Calculations on Mg on C's site next to Sn on C's site in C (Fd-3m) (charge -1, spin 1/2, about C1 symmetry, nucleus: C with 4 C at 1.45 to 1.65 Å and 1 Mg at 1.84 Å, 3.07 Å from the atom with the most spin) with HSE06 yield an isotropic ¹³C hyperfine coupling a of -16.4 MHz, an axial ¹³C hyperfine coupling b (A∥ = a + 2b) of 1.62 MHz, a net spin on the atom (in its Voronoi cell) of 0.010 electrons, a net s spin on the atom (in its PAW sphere) of -0.002 electrons and a net p spin on the atom (in its PAW sphere) of -0.005 electrons.
Calculations on the aqueous equilibrium [Rh(H2O)6]³⁺ + C3H4N2 ⇌ [Rh(C3H4N2)(H2O)5]³⁺ + H2O (ligand, in any protonation state: imidazole) with PBE0-D3(BJ)/SMD//B3LYP-D4 with 12 explicit outer waters (remark: the same calculation in ωB97M-V/SMD missed its lab check; the method's mean absolute error on like measurements is 3.3 log units) yield a log10 of the binding constant at 25 °C of 12.3.